With rev-vdW-DF2, we obtain for SiHI2 adsorbed on Si-terminated CoSi2(111) precovered with 6.3 CH2CHCH2 per nm² (1.12 nm² cell) (remark: the surface itself rearranges; only a state on top of the layer, and a chemisorbed one may have been missed; the search may have missed a lower arrangement of the layer) a longest I-Si bond length within the adsorbate of 2.52 Å and a Si-H bond length within the adsorbate of 1.51 Å.